gas-phase DEA pathway from Mo(OH)3 to the fragment anion OH⁻ and its neutral counterpart Mo(OH)2 by ωB97M-V//ωB97X-D3(BJ) (remark: not checked against measurements) -> thermochemical threshold E_th(0 K) 2.74 eV
[Ga(NH2OH)(H2O)5]³⁺ + NH2OH ⇌ [Ga(NH2OH)2(H2O)4]³⁺ + H2O in water, ligand, in any protonation state: hydroxylamine by DLPNO-CCSD(T)/CBS//B3LYP-D4 plus ωB97M-V/SMD solvation with no outer waters (remark: the same calculation in ωB97M-V/SMD missed its lab check; the method's mean absolute error on like measurements is 9.5 log units) -> log₁₀ K_bind (25 °C) 5.5
sinoite (Si2N2O), complex formed by a N vacancy and substitutional F on the O site (V_N–F_O), charge +1, spin 1/2, about C1 symmetry, nucleus: Si with 1 O at 1.62 Å and 3 N at 1.71 to 1.72 Å, 2.92 Å from the atom with the most spin by PBEsol on HSE06 geometries (remark: this charge is never the stable one) -> Voronoi spin population of the atom 0.009 electrons
Cl_O defect in a-In-Zn-O (In/Zn = 2/1), site: O, original coordination: 2 Zn (1.96, 2.04 Å) + 2 In (2.13, 2.20 Å), Fermi level: CBM, reference states: ½Cl2 and ½O2 by HSE06 (relaxed in HSE06) (remark: a learned potential made the glass; not checked against measurements; one site in one model) -> charged-state formation energy (q = +1) 1.50 eV
monoclinic HfO2, space group P21/c, doped with scandium (6.25% of cation sites) and containing 1.56% compensating oxygen vacancies, epitaxially strained to the (111) plane of the polar phase at +2% biaxial strain, in its own lowest-energy orientation, single Hf30Sc2O63 SQS by HSE06 on r2SCAN+rVV10 geometries (remark: not checked against measurements) -> calculated bandgap energy (counting any defect levels) 5.3 eV
surface-bound SiHBr2 on silicon-terminated tetragonal MoSi2(112) by r2SCAN+rVV10//rev-vdW-DF2 (remark: the same calculation in rev-vdW-DF2 missed its lab check) -> formation energy relative to HBr(g), SiH4(g) and H2(g) -2.80 eV
wurtzite GaN, substitutional Ca on the Ga site (Ca_Ga), q = -1, defect density 1×10²⁰ cm⁻³, without phonon-carrier scattering, orientational average by r2SCAN + T-matrix and Boltzmann transport (remark: this method missed its lab check on dopants that give free carriers) -> lattice thermal conductivity at 300 K with defect scattering from the mass difference only 191 W/mK
first transition state in the aqueous cleavage of the Si-H bond of Si(OH)2F-H by HF2⁻, 3 further explicit waters, etchant at 1 mol/L, associative path; at this point: Si-F forms by B3LYP-D4/C-PCM -> silicon–hydrogen separation along the bond to the leaving group 1.466 Å, imag. freq. (abs. value) 106 cm-1, Si···F distance for the bond being formed 2.231 Å, angle between the incoming and leaving groups at the reaction center 79 °
alpha-quartz SiO2, O vacancy (V_O), net spin moment: 0 μB for charge +2, 1 μB for charge +1 by HISS (remark: one charge is never the lowest (negative U); one vibration describes it poorly; such values missed their lab check) -> Huang–Rhys factor in charge state +2, starting from the geometry of charge state +1 69, 1D effective phonon energy ħΩ, charge +2, +2/+1 CCD 31 meV, Huang–Rhys factor in charge state +1, starting from the geometry of charge state +2 65, 1D effective phonon energy ħΩ, charge +1, +2/+1 CCD 44 meV, emission bandwidth at 0 K for hole capture by a center of charge +1 0.74 eV
reactant complex of the gas-phase reaction Hf(N(CH3)2)4 + SiH3NHSiH3 → Hf(N(SiH3)2)(N(CH3)2)3 + HN(CH3)2, singlet; second reactant: a molecular model of an imide bridge; surface modeled: silicon nitride by ωB97M-V//ωB97X-D3(BJ) (remark: not checked against measurements) -> enthalpy relative to the separated reactants at 298 K -42.8 kJ/mol
Si (Fd-3m) with Te on 0.781% of the Si sites (3.9×10²⁰ cm⁻³), periodic array of neutral dopants, at the undoped r2SCAN lattice, no spin-orbit coupling by LAK on r2SCAN geometries (remark: not checked against measurements) -> dopant scattering strength for electrons 0.04 eV from the band edge at scattering vector 0.58 Å⁻¹, as rms matrix element times cell volume 42 eV Å³
reaction Ti(N(CH3)2)(Cp)* → Ti(N(CH3)2)* + (Cp)* on Si-terminated C54-TiSi2(111) by harmonic transition-state theory on optB88-vdW//rev-vdW-DF2 (remark: the same calculation in rev-vdW-DF2 missed its lab check on barriers; the surface itself rearranges; no saddle, and the path may rise further) -> log10 of the reverse rate coefficient in s⁻¹ per surface site at 300 °C, for unit coverages of the reacting species 5.1
gas-phase dissociative ionization e⁻ + SbH(NHMe)2 → SbH(NHMe)⁺ + NHMe + 2 e⁻ by r2SCAN-D4//ωB97X-D3(BJ) (remark: not checked against measurements) -> thermochemical threshold E_th(0 K) 9.18 eV
the reaction CH3NH* → CH2NH* + H* on Ru(10-11) by rev-vdW-DF2 (remark: not checked against measurements) -> energy change of the surface reaction, each species adsorbed on its own -0.53 eV
non-crystalline InGaZnO4, O atom (neighbours Zn at 1.92 Å (which has 4 O), Ga at 1.94 Å (4 O), Zn at 1.96 Å (4 O); 2.64 Å from the defect) at an O vacancy holding one H (charge -1; as H on metal; the missing O was bonded to 2 Ga and 1 Zn; nearest metals Ga at 1.9 Å, Zn at 2.1 Å, Ga at 2.7 Å, Ga at 3.1 Å and Zn at 3.4 Å) by r2SCAN (remark: such values missed their lab check; a learned potential made the glass; it may ionize in a larger cell; metals trap two of the electrons, and in HSE06 such forms are almost never as stable as charge +1; the sign means little, as η is near 1) -> ¹⁷O C_Q -3.24 MHz, electric-field-gradient (EFG) asymmetry η 0.97
trifluoroacetylacetone (enol) adsorbed on fluorinated monoclinic HfO2(-111), with 18.3 F per nm², coverage 0.76 per nm², intact by ωB97M-V//r2SCAN+rVV10 (remark: not checked against measurements; the surface is metastable, as it has a lower form; a bond of the surface opens) -> electronic adsorption energy ΔE_ads, exothermic negative -1.35 eV